Simulation summary

A surface Ti atom (bonded to 5 N, and to O of the adsorbate; 0.1 Å above the adsorbate-free surface's top heavy atom; one of 2 alike) beside intact adsorbed SO2 on clean TiN(100) (θ = 0.86 nm⁻²) was studied in PBEsol ΔSCF on r2SCAN+rVV10 geometries (remark: its lab check passed, but had no case like this), where its core-level Ti 2p3/2 binding-energy shift (relative to the substrate's own line) equals 0.49 eV.
A surface Ti atom (bonded to 5 O, and to O of the adsorbate; 0.7 Å below the adsorbate-free surface's top heavy atom) beside intact adsorbed CF3COOH on bare TiO2 anatase (101) surface (θ = 0.86 nm⁻²) was studied in HSE06 ΔSCF on r2SCAN+rVV10 geometries (remark: its lab check passed, but had no case like this; less sure for a transition metal in a compound), where its core-level Ti 2p3/2 binding-energy shift (relative to the substrate's own line) equals 0.10 eV.
A Ti atom (bonded to 4 O, and to O of the surface) of intact adsorbed Ti(OiPr)4 on clean MgO(100) (θ = 0.57 nm⁻²) was studied in PBEsol ΔSCF on r2SCAN+rVV10 geometries (remark: not checked against measurements; less sure, as electrons probably drifted into a level that the hole pulls down; less sure for a transition metal in a compound), where its core-level Ti 2p3/2 binding-energy shift (relative to Ti bonded to 4 O in gaseous Ti(OiPr)4) equals -0.55 eV.